Calculated properties

Formula	Space group	Functional	Result
monoclinic LaC₂AtO₆	C2/c	DFT-r2SCAN	mean Bader charge (La) 2.35 e; mean Bader charge (C) 2.38 e; mean Bader charge (At) 0.64 e; mean Bader charge (O) -1.29 e
rhombohedral K₂AgAsI₆	R3	r²SCAN+rVV10	mean Bader charge (K) 0.85 e; mean Bader charge (Ag) 0.32 e; mean Bader charge (As) 0.65 e; mean Bader charge (I) -0.44 e
tetragonal Ca₂Rh₄CuAs₃	P4̄m2	DFT-r2SCAN	mean Bader charge (Ca) 1.43 e; mean Bader charge (Rh) -0.52 e; mean Bader charge (Cu) 0.06 e; mean Bader charge (As) -0.28 e
triclinic BaB₂Te₂S₆	P1̄	r²SCAN+rVV10	mean Bader charge (Ba) 1.55 e; mean Bader charge (B) 1.77 e; mean Bader charge (Te) 0.57 e; mean Bader charge (S) -1.04 e